Computed values

At the r2SCAN+D3(BJ) level, Li substituting for Ga in chalcopyrite CuGaTe2 (space group I-42d) (1 in 8) shows a substitution energy of -0.24 eV.
According to PET-OMAD-S (machine-learned potential), Nb at the Si position (Nb_Si) in TaSi₂ (space group P3₁12, #151) (substituted fraction x = 1/18) has a substitution energy of 1.80 eV.